A neutral O interstitial in Mg8In in I4/mmm (27-atom cell) was studied in HSE03, where its density of states within about 0.4 eV of the Fermi energy equals 0.370 states/eV per atom. Ruthenium on the tantalum site (6-fold site) in hexagonal TaN in #189 (1 out of 18) was studied in DFT-r2SCAN, where its density of states within about 0.4 eV of the Fermi energy equals 0.166 states/eV per atom. Germanium on the gallium site (4-fold site) in orthorhombic Sr₂Pt₄Ga₃Si in #21 (1 out of 9) was studied in optB88-vdW, where its density of states within about 0.4 eV of the Fermi energy equals 0.438 states/eV per atom. Within TM, cubic La₂RuPd in #225 is found to have a density of states within about 0.4 eV of the Fermi energy of 0.605 states/eV per atom. rhombohedral Hf₅ZrVN₇ in #160 was studied in DFT-PBEsol (remark: not the ground state; doubtful), where its density of states within about 0.4 eV of the Fermi energy equals 0.405 states/eV per atom. Within DFT-r2SCAN, MnPdNi3 in Cm is found to have a density of states within about 0.4 eV of the Fermi energy of 0.895 states/eV per atom, an electron spin polarization in an energy window around EF of -54.61 % and a maximum local spin moment of 3.443 μ_B. Within HSE06+D3(BJ), I substituting for Se (site 1 of 3) in Pt5S5Se3Te2 in P3m1 (1 in 9) (remark: doubtful: it relaxed to a cell whose proportions differ from the given one's by over 8%) is found to have a density of states within about 0.4 eV of the Fermi energy of 0.230 states/eV per atom. A neutral vacancy on the germanium sublattice (next to 5 Ge, 4 Hf and 1 Ta) in orthorhombic Hf₂TaGe₆ in #21 (36-atom supercell) was studied in r²SCAN+SOC, where its density of states within about 0.4 eV of the Fermi energy equals 0.355 states/eV per atom. Within DFT-PBEsol, aluminum on the germanium site (site 1 of 3) in orthorhombic ordered SrSi₀.₂₅Ge₀.₇₅ in #25 (1 out of 12) is found to have a density of states within about 0.4 eV of the Fermi energy of 0.413 states/eV per atom. Within HISS, monoclinic ZrGe₂ in #11 is found to have a density of states within about 0.4 eV of the Fermi energy of 0.234 states/eV per atom. Within AM05, manganese on the rhodium site in cubic HfRhNi₄ in #216 (1 out of 4) is found to have a density of states within about 0.4 eV of the Fermi energy of 1.156 states/eV per atom, an electron spin polarization in an energy window around EF of -17.41 %, a total spin magnetic moment of the cell of 7.728 μ_B and a maximum local spin moment of 3.631 μ_B. A neutral vacancy on the tantalum sublattice (site 3 of 4) in cubic Ta₁₅Ru in #221 (32-atom supercell) was studied in DFT-r2SCAN, where its density of states within about 0.4 eV of the Fermi energy equals 1.078 states/eV per atom. Within DFT-r2SCAN, a neutral vacancy on the vanadium sublattice (site 5 of 5) in tetragonal V₁₄MoIr in #123 (32-atom supercell) is found to have a density of states within about 0.4 eV of the Fermi energy of 1.238 states/eV per atom. Within DFT (LDA), K2NiF4-type Sr₂MoO₄ is found to have a density of states within about 0.4 eV of the Fermi energy of 0.367 states/eV per atom. Within DFT-PBEsol, Fe substituting for Ir in CaIr2Ge2 in I4/mmm (1 in 10) is found to have a density of states within about 0.4 eV of the Fermi energy of 0.357 states/eV per atom. Ir6Zn3Al2Ga in Cmmm was studied in optB88-vdW, where its density of states within about 0.4 eV of the Fermi energy equals 0.278 states/eV per atom. A neutral O interstitial in Ni6ZnAl8 in R-3 (60-atom cell) was studied in DFT-PBEsol (remark: doubtful), where its density of states within about 0.4 eV of the Fermi energy equals 0.335 states/eV per atom. hexagonal NbMoSi in #189 was studied in HISS, where its density of states within about 0.4 eV of the Fermi energy equals 0.282 states/eV per atom. Within vdW-DF2, barium on the calcium site in hexagonal CaY₃ in #194 (1 out of 6) is found to have a density of states within about 0.4 eV of the Fermi energy of 1.813 states/eV per atom. Within DFT-HSE06, silver on the gold site (next to 12 Au) in tetragonal NiAu₃ in #123 (1 out of 24) is found to have a density of states within about 0.4 eV of the Fermi energy of 0.407 states/eV per atom. tetragonal TiNi₉Zn₂ in #123 was studied in DFT-r2SCAN, where its density of states within about 0.4 eV of the Fermi energy equals 0.722 states/eV per atom, its electron spin polarization in an energy window around EF equals -54.02 % and its maximum local spin moment equals 0.513 μ_B. Tin on the titanium site in hexagonal TiB₂ (1 out of 8) was studied in DFT-PBEsol, where its density of states within about 0.4 eV of the Fermi energy equals 0.180 states/eV per atom. Within DFT-HSE06, tetragonal Hf₂Pd₃Ag in #99 is found to have a density of states within about 0.4 eV of the Fermi energy of 0.305 states/eV per atom. Within DFT-PBEsol, cubic Zr₆AuGa in #200 is found to have a density of states within about 0.4 eV of the Fermi energy of 0.886 states/eV per atom. Within rev-vdW-DF2, a neutral W-on-Mo antisite in WTiMo2Te8 in P-6m2 (48-atom cell) is found to have a density of states within about 0.4 eV of the Fermi energy of 0.276 states/eV per atom. Tin on the cobalt site in tetragonal Co₂B in #140 (1 out of 16) was studied in DFT-PBEsol, where its density of states within about 0.4 eV of the Fermi energy equals 0.969 states/eV per atom, its electron spin polarization in an energy window around EF equals -42.26 %, its total spin magnetic moment of the cell equals 11.9 μ_B and its maximum local spin moment equals 1.260 μ_B. Within rev-vdW-DF2, zinc on the ruthenium site in WC-type RuB (5.56% Zn substitution) is found to have a density of states within about 0.4 eV of the Fermi energy of 0.334 states/eV per atom. Within vdW-DF3-opt1, hexagonal Rh₃Zn in #194 is found to have a density of states within about 0.4 eV of the Fermi energy of 1.281 states/eV per atom. Within AM05, cadmium on the sodium site in cubic NaInGe in #216 (1 out of 8) is found to have a density of states within about 0.4 eV of the Fermi energy of 0.173 states/eV per atom. Neutral antisite tungsten on the selenium sublattice (next to 2 Mo and 1 V) in orthorhombic WMo₂VSe₈ in #25 (24-atom supercell) was studied in r²SCAN-L, where its density of states within about 0.4 eV of the Fermi energy equals 0.083 states/eV per atom. Within DFT-HSE06, cubic ordered Hf₀.₅Zr₀.₅Cr₂ in #216 is found to have a density of states within about 0.4 eV of the Fermi energy of 0.503 states/eV per atom. hexagonal Ti₁₀Ga₃As₃ in #189 was studied in r²SCAN-L, where its density of states within about 0.4 eV of the Fermi energy equals 0.760 states/eV per atom.